DFT results

DFT (r2SCAN) run on amorphous InGaZnO4 of low density (5.24 g/cm³), O atom (bonded to 1 In, 1 Ga and 1 Zn; 3.47 Å from the defect) at interstitial H (charge -1; as H on metal; nearest metals Ga at 1.6 Å, Zn at 3.1 Å, Zn at 3.2 Å, Ga at 3.2 Å and Zn at 3.3 Å) (remark: not checked against measurements; a learned potential made the glass; usually not the lowest form at this charge; without the cell's charged background, about 0.2 eV higher per unit of positive charge; with the core hole its sign may differ) finished: initial-state O 1s binding-energy shift (relative to its element's mean in the defect-free film) = -0.61 eV, initial-state O 1s binding-energy shift (relative to the same atom without the defect) = -0.01 eV